Simulation summary

At the B2GP-PLYP-D3(BJ)//ωB97X-D3(BJ) level, gaseous cyclohexene shows a first vertical ionization energy of 9.07 eV and an AIE of 8.72 eV.
At the HSE06 ΔSCF level, a Si atom (bonded to 1 H at 1.54 Å and 3 Si at 2.35 to 2.37 Å; bonded to the added H; 1.5 Å into the Si0.75Ge0.25 from the interface) at interstitial H (charge -1; 0.5 Å into the Si0.75Ge0.25 from the interface) in a stack of SiO2 on Si0.75Ge0.25(001) strained to Si (remark: atoms' shifts narrowly missed their lab check; one small model of the interface; the alloy is an ordered stand-in; the frozen core made Si's shifts 12% too large in test molecules) shows a Si 2p BE shift vs. the same atom without the defect of -0.58 eV.
At the r²SCAN level, an In atom (with a share of the trapped electrons; neighbours O at 2.14, 2.27, 2.31 and 2.50 Å; nearest metal In at 2.93 Å; 2.01 Å from the defect) at an O vacancy (charge 0; the missing O was bonded to 2 In and 1 Ga; nearest metals In at 2.0 Å, In at 2.4 Å, Ga at 2.6 Å, Zn at 3.1 Å and In at 3.8 Å) in amorphous indium gallium zinc oxide with an atomic ratio of In:Ga:Zn = 1:1:2 (remark: a learned potential made the glass) shows an increase in s-electron count within the atomic sphere relative to the same atom without the defect of 0.24.
At the r2SCAN+rVV10 level, P42/nmc-phase ZrO2 whose cation sites are 6.25% Y and whose O sites are 1.56% vacant, the vacancies compensating the dopant (Zr30Y2O63 SQS supercell, one configuration, matched to the polar phase's (001) plane at +2% biaxial strain, own lowest-energy orientation) (remark: the tetragonal cell is distorted, and is tetragonal only on average) shows an effective coordination number of Y of 7.5, a mean interatomic distance from Y to its bonded neighbors of 2.336 angstrom, an effective coordination number of Zr of 6.1, a mean interatomic distance from Zr to its bonded neighbors of 2.133 angstrom, an effective coordination number of O of 3.1 and a mean interatomic distance from O to its bonded neighbors of 2.142 angstrom.
At the HSE06 (partly with r2SCAN force constants) + T-matrix and Boltzmann transport level, Ta on Zn's site in ZnInGaO4 (space group R3m) (ordered model, charge +3, no free-carrier scattering, 1e20 defects/cm³, averaged over directions) (remark: the same calculation in r2SCAN missed its lab check on dopants that give free carriers; the real, disordered material conducts heat much less well) shows a κ_lat at room temperature with the defects modeled as pure mass disorder of 19.7 W/(m·K).
At the LAK ΔSCF on r2SCAN geometries level, an Al atom (bonded to 5 O at 1.78 to 1.95 Å; 3.3 Å into the amorphous Al2O3 from the electrode's outer plane) in a stack of amorphous Al2O3 sandwiched between TaN(001) electrodes with 4.8 additional O atoms/nm² (remark: atoms' shifts narrowly missed their lab check; one small model of the interface; the stack has a lower, rebuilt form; the shift's zero is unsure by a few tenths of an eV; the frozen core made Al's shifts 12% off in test molecules) shows a ΔEB(Al 2p) relative to the a-Al2O3 average taken 3–5.5 Å from the metal electrode of -0.22 eV.
At the r2SCAN+rVV10 level, a single W atom adsorbed on Si(111) with a monolayer of Cl (one atop each top-layer Si atom) shows a shortest adatom–Si bond length at the global-minimum site of 2.38 angstrom, a height above the topmost atom of the clean surface at the most stable adsorption site of -1.37 angstrom, a net Bader charge at the lowest-energy adsorption site of 0.32 e and a magnitude of the Hirshfeld atomic spin population N↑ − N↓ of the adatom at the minimum-energy site of 0.00 μB.
At the RPA+rSE@PBEsol//r2SCAN+rVV10 level, CO on clean monoclinic ZrO2(-111) (molecular adsorption, coverage 0.75 nm⁻²) (remark: not checked against measurements) shows an E_ads (negative for stable adsorption) of -0.56 eV.
At the RPBE//rev-vdW-DF2 level, the reaction TaCp(CO)4* → Ta(CO)4* + (Cp)* on Al-terminated Al3Ta(110) shows an ETS − E(gas-phase reactant) of 1.69 eV.
According to r²SCAN, an O interstitial neighboring an O interstitial in 4H-carborundum (4H polytype, charge 0, Cs symmetry, local vibrational mode: the 2nd highest of 4) has a harmonic vibrational frequency of 1086 1/cm, a harmonic wavenumber ν̃ of the doubly ¹⁸O-labelled defect (both ¹⁶O replaced) of 1058 1/cm and a harmonic vibrational frequency with carbon-13 substituted for carbon-12 at a neighbouring site 1.39 Å from the defect's oxygen atom of 1069 1/cm.
According to harmonic transition-state theory on rev-vdW-DF2, decomposition of adsorbed W(OH)Cl4 to adsorbed WCl4 and adsorbed OH on the W(110) surface (remark: this method missed its lab check on barriers) has a lg(k_fwd/s⁻¹) at 200 °C of 11.6, a lg(k_fwd/s⁻¹) at 300 °C of 11.8, a lg(k_fwd/s⁻¹) at 400 °C of 12.0 and a log10 kb (s⁻¹ per site, unit coverages) at 300 °C of 6.7.
At the r2SCAN-D4//ωB97X-D3(BJ) level, the gas-phase reaction SiCl(CH3)3 + Si(OH)(OSiH3)3 → Si(CH3)3(OSi(OSiH3)3) + HCl (second reactant: a molecular model of a lone silanol; surface modeled: silica) (remark: not checked against measurements) shows a ΔH‡(298 K) relative to separated reactants on the singlet surface of 97.3 kJ/mol.
At the r²SCAN level, Sn replacing Al at the Σ5 (310) symmetric tilt boundary about [001] in the θ phase CuAl2 (0.91 nm² per solute atom) (remark: not checked against measurements) shows a ΔW_sep per solute atom (Rice-Wang), as-cleaved solute site, negative for embrittlement of -0.66 eV, a ΔW_sep (solute at its as-cleaved surface site) of -0.12 J/m^2 and a free-surface segregation energy ΔE_seg^FS in CuAl2, relative to the solute on a substitutional bulk site, with the solute where cleavage leaves it (negative = segregation favored) of -0.92 eV.
At the ωB97M-V/SMD//B3LYP-D4 level, the aqueous cleavage of the Si-C bond of Si(OH)3-C≡CH (a cluster model of a low-k film, as made or after a plasma) by water (associative route in pure H₂O, 3 explicit waters in addition to the reactants) (remark: this method missed its lab check) shows a ΔE‡_elec(gas) contribution to ΔG‡ (25 °C) of 54.2 kJ/mol, a solvation contribution to the Gibbs free energy of activation (implicit solvent, 25 °C) of -9.2 kJ/mol, a ΔZPE term of the free-energy barrier ΔG‡ at 25 °C of 9.9 kJ/mol, a ΔH‡_thermal (25 °C, excl. ZPE) of -4.1 kJ/mol and an entropic barrier −TΔS‡ at 25 °C of 51.2 kJ/mol.
According to LAK on r2SCAN geometries, a Ga atom (bonded to 4 O; 3.72 Å from the defect) at interstitial H (charge -1; as H on metal; nearest metals In at 1.8 Å, In at 2.1 Å, Ga at 3.3 Å, Zn at 3.4 Å and In at 3.6 Å) in amorphous indium gallium zinc oxide with an atomic ratio of In:Ga:Zn = 2:2:1 (remark: such values missed their lab check; a learned potential made the glass; usually not the lowest form at this charge) has a ⁷¹Ga quadrupole coupling C_Q (eQV_zz/h) of -13.4 MHz.
According to PBE0-D3(BJ), the gas-phase reaction HfCp(OiPr)3 → HfCp(OiPr)2 + OiPr (remark: not checked against measurements) has a bond dissociation enthalpy at 298 K of 454.7 kJ/mol and an entropy of reaction at 298 K and 1 bar of 201 J/(mol K).